## In2MnS4Sn in I-42m, #121
r²SCAN results
formation energy: -0.56 eV/atom

## Cl6HgMgZn in Cm, #8
PET-MAD-S 1.6+D3(BJ) (machine-learned potential) results
formation energy: -1.46 eV/atom